DFT (PBEsol) run on WMo3 (C2/m), (100) surface, 8.9 Å film finished: calculated VBM–CBM gap = 0.00 eV
PBE+D3 run on (110)-oriented cubic gallium phosphide surface, 9.6 Å film finished: calculated VBM–CBM gap = 0.95 eV [experimental value: bulk GaP (cubic, F-43m): band gap = 2.26 eV (300 K)]
SCAN run on NaFeAs (P4/nmm) finished: calculated VBM–CBM gap = 0.00 eV
HSE06@PBE run on aluminum nitride, thin film exposing the (112̄0) face, about 11 Å thick finished: calculated VBM–CBM gap = 4.20 eV